Simulation summary

| Formula | Symmetry | Case | Theory | Remark | Result |
|---|---|---|---|---|---|
| ion-pair production in the gas phase (e + RuOF3 → RuOF2⁺ + F⁻ + e) | - | - | ωB97M-V//ωB97X-D3(BJ) | not checked against measurements; a ground state's spin is unsure | thermochemical threshold energy at 0 K 10.46 eV |
| (0001) surface of α-Al2O3 with 7.3 HF per nm² adsorbed on the clean surface | - | 1.37 nm² supercell | r2SCAN+rVV10 | a rebuilt layer, which a real surface needn't reach | mean Bader charge (added F bonded to 1 Al) -0.88 e; mean F-Al bond length (added F bonded to 1 Al) 1.692 Å |
| a-InGaZnO4 model prepared by cooling at 270 K/ps | - | O atom (bonded to 2 In and 2 Zn; to 3 In and 1 Zn without the defect; 2.26 Å from the defect) at an O vacancy holding one H (charge +1; as H on metal; the missing O was bonded to 1 In and 3 Zn; nearest metals Zn at 1.9 Å, Zn at 2.3 Å, In at 2.6 Å, Zn at 2.9 Å and Ga at 3.2 Å) | r2SCAN meta-GGA | not checked against measurements; a learned potential made the glass; includes a lasting rearrangement of the glass; without the cell's charged background, about 0.2 eV higher per unit of positive charge; with the core hole its sign may differ | initial-state O 1s binding-energy shift (relative to its element's mean in the defect-free film) 0.49 eV; initial-state O 1s binding-energy shift (relative to the same atom without the defect) 0.60 eV |
| O dangling bond (backed by one Si) with added H near the interface of SiO2 on Si(001) (model 3) | - | depth in a-SiO2 = 5.4 Å, relative to interface 1 | HISS | one site in one model; shallow levels aren't counted; a lower structure may be missing | stable charge across the gap of Si 0.00 e |
| near-interfacial V_O in an amorphous Al2O3/InGa3Zn2O8 bilayer, both layers amorphous | - | within a-Al2O3, 1.2 Å beyond interface 2, first shell of 3 Al | TASK | one site in one model; one charge is only metastable; a nearby site is lower; a lower state of another sort isn't counted; not converged with the cell's size; a lower structure may be missing; the same calculation in HSE06 missed its lab check | transition level above valence band of amorphous InGa3Zn2O8 (+2/0) 3.52 eV |
| coincidence interface of tetragonal WSi2(110) with N-terminated TiN(111) | - | commensurate 4:9 interface supercell, rotated 0.2°, TiN strained 1.2%/0.4% | r2SCAN meta-GGA | not checked against measurements; an idealized interface; a lower structure may exist | work of cleaving inside the WSi2, leaving its interfacial layer attached 4.50 J/m² |
| Si(100)-(2×1) with 0.5 ML OH and 0.5 ML H (one of each on every dimer, OH all on one side of the row) | - | band of the O-H stretch of hydrogen-bonded OH bonded to Si (one mode per cell) at the reacting site after the step O-H* + Hf(NEtMe)4 → O-Hf(NEtMe)3* + HNEtMe, 1.2 nm² surface cell | r2SCAN+rVV10 | the product may have lower forms | harmonic wavenumber 3067 cm-1; harmonic wavenumber with D in place of H 2244 cm-1 |
| ion-pair production in the gas phase (e + SiOF → SiO⁺ + F⁻ + e) | - | - | CCSD(T)//ωB97X-D3(BJ) | not checked against measurements | thermochemical threshold energy at 0 K 11.76 eV |
| free pair of neutral nickel and zirconium atoms | - | state: lowest found, energy reference: free atoms | scalar-relativistic r2SCAN | not checked against measurements; r2SCAN's free Zr atom has a configuration that isn't the lowest in CCSD(T) | interaction energy (1.5 Å apart) 5.216 eV; interaction energy (1.6 Å apart) 1.678 eV; interaction energy (1.8 Å apart) -1.687 eV; interaction energy (2 Å apart) -2.736 eV |
| m-HfO2 | - | interstitial Ru (Ru_i), lowest formation energy configuration for each q | HSE06 hybrid DFT | the spin is unsure; the supercell may bias an open shell's anisotropy; not checked against measurements | slope of the formation energy with tensile biaxial strain in the (001) plane (charge +2, Fermi level at the valence band top) -165 meV/%; slope of the formation energy with tensile strain under uniaxial stress along [100] (charge +2, Fermi level at the valence band top) -36 meV/% |
| CCH2CH2CO* + O* → CCHCH2CO* + OH* on Ru(0001) | - | - | r2SCAN+rVV10//rev-vdW-DF2 | not checked against measurements | reaction energy (each species adsorbed separately) 0.73 eV |
| amorphous Si3N4 with surface densities of 4.3 NH2 and 4.3 NH per nm² | - | H2O adsorbed on a full inhibitor layer of CF3COOH (bound by CF3COOH + NH2* → C2O2F3* + NH3; 3.4 per nm²), surface cell area 1.16 nm² | transition-state theory on r2SCAN+rVV10 | this method missed its lab check on layers' densities and losses; one patch of a glass that a learned potential made; the slab has a lower form | Arrhenius activation energy of molecular desorption (250 °C) 0.50 eV; log10 of the prefactor of molecular desorption in s⁻¹ (250 °C) 15.2; log10 of the rate constant of molecular desorption in s⁻¹ (150 °C) 9.2; log10 of the rate constant of molecular desorption in s⁻¹ (250 °C) 10.4; log10 of the rate constant of molecular desorption in s⁻¹ (350 °C) 11.1; log10 of the rate constant of molecular desorption in s⁻¹ (450 °C) 11.7 |
| aqueous [PbCl(OH)(H2O)2] complex | - | seesaw, S = 0 | ωB97M-V/SMD//B3LYP-D4 with no outer waters | - | intrinsic atomic orbital charge on Pb 1.14 e; intrinsic atomic orbital charge on the Cl ligand -0.67 e; mean intrinsic atomic orbital charge per water ligand 0.10 e; intrinsic atomic orbital charge on the hydroxide ligand -0.67 e; intrinsic atomic orbital charge on the most positive H 0.422 e |
| In-Ga-Zn oxide (amorphous, 4:2:3 metal atomic ratio) | - | Zn atom (bonded to 5 O; 3.45 Å from the defect) at an O vacancy holding one H (charge -1; as H on metal; the missing O was bonded to 2 In and 1 Ga; nearest metals Ga at 1.7 Å, In at 2.1 Å, Zn at 2.7 Å, In at 3.4 Å and Zn at 3.5 Å) | r2SCAN meta-GGA | not checked against measurements; a learned potential made the glass; it may ionize in a larger cell; metals trap two of the electrons, and in HSE06 such forms are almost never as stable as charge +1; includes a lasting rearrangement of the glass; without the cell's charged background, about 0.2 eV higher per unit of positive charge; with the core hole its sign may differ | initial-state Zn 1s binding-energy shift (relative to its element's mean in the defect-free film) -0.57 eV; initial-state Zn 1s binding-energy shift (relative to the same atom without the defect) -0.49 eV |
| interstitial O in a stack of monoclinic HfO2(001) between TiN(111) electrodes | - | 0.9 Å from the electrode's outer plane at interface 1, 6.3×10¹³ per cm² | HSE06 hybrid DFT | one site in one model; far spins add noise; not checked against measurements | formation energy at the electrode's Fermi level (against O2 molecules) -5.06 eV |
| CrF2 → CrF + F (gas phase) | - | - | B2GP-PLYP-D3(BJ)//ωB97X-D3(BJ) | not checked against measurements | bond dissociation energy at 0 K 5.19 eV |
| gas-phase unimolecular decomposition of the CFBr cation to CF + Br⁺ | - | - | ωB97M-V//ωB97X-D3(BJ) | not checked against measurements | dissociation energy at 0 K 4.52 eV |
| gas-phase dissociative electron attachment e⁻ + SnMe3(OCH2CF3) → SnMe3 + OCH2CF3⁻ | - | - | PBE0-D3(BJ)//ωB97X-D3(BJ) | not checked against measurements | thermochemical threshold energy at 0 K 1.22 eV |
| the gas-phase reaction Ta(tBu)F4 → TaHF4 + Me2C=CH2 | - | - | transition-state theory on ωB97M(2)//PBE0-D3(BJ) | not checked against measurements | log10 of the high-pressure rate constant in s⁻¹ (200 °C) -2.7; log10 of the high-pressure rate constant in s⁻¹ (300 °C) 0.0; log10 of the high-pressure rate constant in s⁻¹ (400 °C) 1.9 |
| gas-phase dissociative electron attachment e⁻ + GeH3Me → GeH3 + CH3⁻ | - | - | B2GP-PLYP-D3(BJ)//ωB97X-D3(BJ) | not checked against measurements | thermochemical threshold energy at 0 K 3.33 eV |
| an isolated pair of neutral Se and Rh atoms | - | lowest electronic state found, head-on collision, by centre-of-mass energy | scalar-relativistic LDA | not checked against measurements | distance of closest approach (at 1 eV) 1.664 Å; distance of closest approach (at 3 eV) 1.615 Å; distance of closest approach (at 10 eV) 1.499 Å; distance of closest approach (at 30 eV) 1.332 Å; distance of closest approach (at 100 eV) 1.103 Å; distance of closest approach (at 300 eV) 0.879 Å |
| monoclinic ZrO2 | P21/c | Cl on O's site next to a vacancy of Zr, charge -3, on the O site with 3 Zr at 2.05 to 2.16 Å, atom: O with 2 Zr at 1.92 to 2.00 Å, 2.2 Å from the defect | r2SCAN meta-GGA | - | Bader charge of O (ground state) -1.20 e; change in the Bader charge of O (from the perfect crystal) 0.10 e |
| SiOCH model surface of methylated a-SiO2 (2.8 Si-CH3/nm², 1.4 OH/nm²) | - | reaction [C8H17O3P]H* + RuO4 → [C8H17O3P]ORuO2(OH)* at a full inhibitor layer of octylphosphonic acid (bound by OctPO3H2 + OH* → PC8H18O3* + H2O; 0.7 per nm²), 1.45 nm² surface unit cell, gas-phase pressure of 10 Pa | transition-state theory on rev-vdW-DF2//r2SCAN+rVV10 | not checked against measurements; one patch of a glass that a learned potential made; the slab may have a lower form; with estimated vibrations | Arrhenius activation energy of the reaction from the adsorbed state (250 °C) 0.72 eV; log10 of the rate constant of the reaction from the adsorbed state in s⁻¹ (250 °C) 5.3; log10 of the reverse rate constant in s⁻¹ (250 °C) -2.3; log10 of the reaction probability per collision (250 °C) -8.3 |
| gas-phase reaction H2O + cyclo[OSiH2OSiH2OSiH2] → HOSiH2OSiH2OSiH2OH | - | second reactant: a molecular model of a siloxane ring of three Si; surface modeled: silica | transition-state theory with Eckart tunneling on PBE0-D3(BJ)//ωB97X-D3(BJ) | not checked against measurements | log10 of the rate constant in cm³ molecule⁻¹ s⁻¹ (100 °C, high-pressure limit) -26.9; log10 of the rate constant in cm³ molecule⁻¹ s⁻¹ (200 °C, high-pressure limit) -23.9; log10 of the rate constant in cm³ molecule⁻¹ s⁻¹ (300 °C, high-pressure limit) -22.0; log10 of the rate constant in cm³ molecule⁻¹ s⁻¹ (400 °C, high-pressure limit) -20.5 |
| wurtzite AlN with Ca on 8.33% of the cation sites and Hf on 8.33% of the cation sites | - | (0001) film at +2% biaxial strain, one quasi-random Al40Ca4Hf4N48 cell | r2SCAN+rVV10 | - | volume per cation site 22.91 Å³; c/a ratio 1.517; mean internal parameter u 0.3942; mean in-plane stress (positive if tensile) 6.9 GPa |
| single Mo adatom on Co(0001) with 0.25 ML Sb substituted into the top layer | - | - | RPBE | not checked against measurements; the adatom is metastable, as it's lower once it enters or rearranges the surface; the added element's arrangement is assumed | hopping diffusion barrier in the easiest direction 0.498 eV; barrier for exchange with a surface atom 0.484 eV |
| tetragonal (P42/nmc) Hf0.5Zr0.5O2 with Gd on 12.5% of the cation sites and Nb on 12.5% of the cation sites | - | stress-free, one quasi-random Hf12Zr12Gd4Nb4O64 cell | HSE06 hybrid DFT | not checked against measurements; the tetragonal cell is distorted, and is tetragonal only on average | shortest edge of the pseudocubic cell 5.113 Å; middle edge of the pseudocubic cell 5.126 Å; longest edge of the pseudocubic cell 5.207 Å |
| aqueous cleavage of the Hf-O bond of Hf(OH)3-OZr(OH)3 (a cluster model of doped or mixed HfO2) by HF2⁻ | - | 1 M etchant, 3 more waters treated explicitly, bond from the metal to the incoming group forms first | r2SCAN-D4/SMD//B3LYP-D4 | this method missed its lab check; the change with temperature is unreliable; the metal has fewer neighbors than in many solids, so may react far more easily than its film; the metal may hold too few waters; ωB97M-V's barriers on metals are below measured ones; forms with a further bridge, which can be much lower, were left out | log10 of the Eyring rate per bond in s⁻¹ (80 °C, 1 mol/L of etchant) 4.5 |
| Mo(CO)6 on hydroxyl-covered rutile SnO2 (110) with μ1-OH and bridging OH densities of 4.7 and 4.7 nm⁻², respectively | - | 0.78 intact molecules per nm² | rev-vdW-DF2//r2SCAN+rVV10 | not checked against measurements; depends on the slab's thickness | adsorption energy (negative if bound) -0.33 eV |
| (0001) surface of GaN, hydrogen-terminated away from the reaction site | - | reaction GaH(g) + NH2* → NH(GaH2)* (insertion in a surface bond) at a surface Ga atom, fractional H surface coverage 0.75, Ga-H at a neighbouring site, slab supercell with 1.05 nm² surface area per side | transition-state theory on r2SCAN+rVV10 | not checked against measurements; the surface rearranged as it relaxed | log10 of the rate constant of crossing the barrier in s⁻¹ (from the adsorbed state, 700 °C) 0.4; log10 of the rate constant of crossing the barrier in s⁻¹ (from the adsorbed state, 900 °C) 2.6; log10 of the rate constant of crossing the barrier in s⁻¹ (from the adsorbed state, 1100 °C) 4.2 |
| protonolysis reaction TiBr4 + (CH3)2NNH2 → Ti(CH3N(CH3)NH)Br3 + HBr in the gas phase | - | - | ωB97X-D3(BJ) | - | activation entropy at 298 K and 1 bar (from separated reactants, singlet path) -182.7 J/(mol K); zero-point contribution to the activation enthalpy (from separated reactants, singlet path) -3.1 kJ/mol |
| Hf0.5Zr0.5O2 in the centrosymmetric orthorhombic Pbcn structure with gallium substituting for 3.12% of the cations and fluorine for 1.56% of the anions | - | zero pressure, one Zr16Hf15GaO63F SQS | r2SCAN+rVV10 | - | effective coordination number of O 2.9; mean bond length of O 2.082 Å; effective coordination number of F 2.9; mean bond length of F 2.231 Å |